DFT results

formula, method, remark, mass density of the insulator [g cm⁻³], electronic contribution to the insulator's dielectric constant
film of amorphous Si0.9Zn0.1O1.9 on GaN, r2SCAN meta-GGA, a learned potential made the glass, 2.321, 2.149
amorphous Zn0.9Si0.1O1.1 on 4H-SiC, r2SCAN meta-GGA, a learned potential made the glass, 4.844, 3.668